Formula & Symmetry & Case & Method & Remark & Result \\
\hline
BiCuO3 & P21/c & - & GGA-PBEsol & - & theoretical band gap 0.33 eV \\
Ga2B3P5 & Imm2 & point defect Si_P (next to 1 B), 1 in 15 & LDA & doubtful & net spin magnetisation per cell 0.078 Bohr magnetons; largest atomic spin magnetic moment 0.023 Bohr magnetons \\
Ir3Co4Pt & P4mm & - & r²SCAN & - & theoretical band gap 0.00 eV \\
AgAu5 & P4/mmm & neutral point defect C_i, 24-atom cell, Ag-rich & vdW-DF-cx & doubtful: it includes the strain energy of another functional's geometry & formation energy 4.21 eV \\
GaGe2Sb & I-42d & neutral point defect Ga_Ge, 32-atom cell & HSE & - & N(E) within ~0.4 eV of EF 0.116 states/eV per atom \\
Pb3ZnSe4 & Pm-3m & - & LDA & - & heat of formation -0.39 eV atom⁻¹ \\
Al6NiCo5 & Immm & - & r²SCAN & doubtful: the average over energy may be far from the value at the Fermi level itself, and can even change the other way & N(E) within ~0.4 eV of EF 0.368 states/eV per atom \\
FePt4Pd & P4/mmm & (110) surface, 7.7 Å film & LDA & - & workfunction 5.66 eV \\
AlIn4ScN6 & C2 & neutral point defect Sc_In (site 4 of 4), 36-atom cell, from the pure elements & MS1 & doubtful: it includes the strain energy of another functional's geometry & formation energy -3.62 eV \\
SrRuSn3 & I4mm & (100) surface, 4.8 Å film & r2SCAN+SOC & - & N(E) within ~0.2 eV of EF 0.753 states/eV per atom \\
Sr5As3 & P63/mcm & point defect Ge_As, 1 in 12 & r2SCAN+D3(BJ)-ATM & - & N(E) within ~0.4 eV of EF 0.242 states/eV per atom \\
niobium(III) nitride & P-62m & - & r²SCAN & - & a 5.226 angstrom; lattice constant c 2.908 angstrom \\
GaRuMg2 & P63/mmc & (10-10) slab, 14.9 Å film & r²SCAN & - & mean NN distance 2.606 angstrom; geometric slab thickness excluding atomic radii 13.48 angstrom; shortest nearest-neighbor distance 2.404 angstrom \\
Zr2ScMg3 & C2/m & neutral point defect V_Mg (next to 8 Mg, 2 Sc and 2 Zr), 36-atom cell, from the pure elements & WC & doubtful: it includes the strain energy of another functional's geometry & formation energy 1.56 eV \\
Nb5Ta3 & P4/mmm & (110) slab, 9.3 Å film & r2SCAN+D3(BJ)-ATM & - & workfunction 4.67 eV \\
MnAt2 & C2/m & neutral point defect Li_i, 36-atom cell & rVV10 & doubtful & net spin magnetisation per cell 0.000 Bohr magnetons; largest atomic spin magnetic moment 4.447 Bohr magnetons \\
Ca2La2Ru & P2/m & Fe substituting for Ru, 1 in 6 & r²SCAN & doubtful: the cells may differ in a second way, such as a distortion that only some of them made, so their differences needn't come from the stated change & a 5.469 angstrom; unit-cell parameter b 5.469 angstrom; lattice constant c 5.965 angstrom; avg. dopant–NN distance (6 neighbors) 2.792 angstrom; relative change in mean atomic volume 0.089 % \\
RuMo3 & Pm-3n & point defect Cu_Ru, 1 in 8 & r²SCAN & - & substitution energy 0.46 eV \\
YbCs2Cl4 & I4/mmm & - & GGA-PBEsol & - & C44 5.20 GPa; Voigt-Reuss-Hill Poisson ratio ν_VRH 0.301; longitudinal wave velocity of the polycrystalline aggregate 2.928 km/s; vt (polycrystal) 1.562 km/s; elastic-constant Debye temperature TD 160.8 K \\
CaCo2N2 & I4/mcm & - & GGA-PBEsol & - & volume 13.5 Å³/atom \\
CoNbHfSi2 & C2/m & (010) slab, 7.6 Å film & r2SCAN+rVV10 & - & N(E) within ~0.2 eV of EF 0.713 states/eV per atom \\
LaSb5O12 & R-3m & point defect Pb_Sb (6-fold site), 1 in 10 & HSE & doubtful: it includes the strain energy of another functional's geometry & substitution energy 4.85 eV \\
Al2CuPd2Y3Mg & Amm2 & (010) slab, 12.3 Å film & GGA-PBEsol & - & surface energy 1.56 J m-2 \\
Sc4C2SSe & P-6m2 & Si substituting for C, 1 in 8 & r²SCAN & - & a 3.524 angstrom; lattice constant c 12.19 angstrom; avg. dopant–NN distance (6 neighbors) 2.531 angstrom; relative change in mean atomic volume 3.343 % \\